Simulation summary

At the HSE06+D3 level, C8H14O6Se2 (space group P-1) (on the lattice of C8H14O6S2) shows a computed min. direct gap of 5.922 eV.
At the HSE06 hybrid DFT level, layered perovskite Sr2Nb2O7 (space group Cmc21) (-2.4% uniaxial strain along [001]) shows a computed min. direct gap of 4.172 eV. Experimentally, unstrained Sr2Nb2O7 (layered perovskite, Cmc21) has a band gap of 3.9 eV.
At the DD-r2SCANH level, C10H10F2CdN6O2 (space group P-1) shows a computed min. direct gap of 6.152 eV.
According to HSE06 hybrid DFT, Mg4ZnS5 (space group R3m) (-0.75% uniaxial strain along [11-20]) has a computed min. direct gap of 3.886 eV, a strain energy per atom of 0.262 meV per atom and a uniaxial tensile stress (negative in compression) of -0.497 GPa.